Calculated properties

Q: What does r2SCAN shifted to the HSE06 gap give for monoclinic calcium bismuth tantalum oxide Ca$_{2}$BiTaO$_{6}$ in P2$_{1}$/m?
A: The refractive index at 589 nm (along b) is 2.23, the refractive index at 589 nm (at 27° from a) is 2.33 and the refractive index at 589 nm (at 28° from c) is 2.37.

Task: estimate the r2SCAN shifted to the HSE06 gap result for monoclinic LiUO$_{2}$(BO$_{3}$) in P2$_{1}$/c.
Answer: refractive index at 589 nm (perpendicular to the bc plane) 1.86, refractive index at 589 nm (along c) 1.90 and refractive index at 589 nm (along b) 1.91